Simulation summary

MnMoF5 (space group C2/c), (110) surface by r2SCAN+U → surface energy 0.50 J/m²
AlMoO3(PO4) (space group P213) by r2SCAN+rVV10 → volume 13.5 Å³ per atom
Mg2BO4H (space group Pna21) by the RPA on the volume (on r2SCAN's orbitals) → volume by the RPA 8.76 Å³ per atom
titanium chromium manganese germanide Ti3Cr2MnGe3 (space group Amm2) by r2SCAN → formation energy -0.48 eV per atom
barium indium selenide BaIn2Se4 (space group Cccm) by r2SCAN → magnetic moment 0.00 μB per atom
MnV4Te4 (space group Cm) by r2SCAN+rVV10 → largest atomic moment 3.81 μB, magnetisation 0.06 T
vanadium oxide V5O6 (space group P-1), element: Li by the filling of voids (a learned potential's choice of filling) → Li atoms taken up per formula unit 1
BePtSe3 (space group P3m1) by r2SCAN+rVV10 (remark: the magnetic order is undecided) → magnetic moment 0.02 μB per atom
Al2ZrO5 (space group Pmmn) by HSE06 → calculated band gap 5.26 eV
BiGaO3 (space group Pmc21) by HSE06 → calculated least direct gap 3.92 eV
NaVO2 (space group R-3m) by r2SCAN+U (remark: the magnetic order is undecided) → magnetic moment 0.00 μB per atom
Fe8NiPt7 intermetallic (space group P4/mmm) by r2SCAN → magnetic moment 1.78 μB per atom